Computed values

When O on F's site next to interstitial F in CaF2 [Fm-3m] (in its lowest form at each charge) is calculated with HSE06 hybrid DFT (remark: the supercell may bias an open shell's anisotropy; not checked against measurements), the ∂E^f/∂ε_biax, (001) plane, tensile ε > 0, q = -1, E_F = VBM is -86 meV/%, the minimum ∂E_form/∂ε over orientations, uniaxial tension along [110] with lateral relaxation, charge state -1, Fermi level at E_v is -28 meV/% and the max. dE_f/dε over orientations (uniaxial stress ∥ [110], tensile ε > 0, q = -1, E_F = E_VBM) is -16 meV/%.
We ran HSE06 hybrid DFT on the Cl-N pair (Cl_{O}–N_{O}) in α-aluminum oxide (global-minimum configuration found for each charge state) (remark: the supercell may bias an open shell's anisotropy; not checked against measurements) and found that its ∂E^f/∂ε_biax, (001) plane, tensile ε > 0, q = +1, E_F = VBM is -262 meV/%, its minimum ∂E_form/∂ε over orientations, uniaxial tension along [100] with lateral relaxation, charge state +1, Fermi level at E_v is -100 meV/% and its max. dE_f/dε over orientations (uniaxial stress ∥ [100], tensile ε > 0, q = +1, E_F = E_VBM) is -76 meV/%.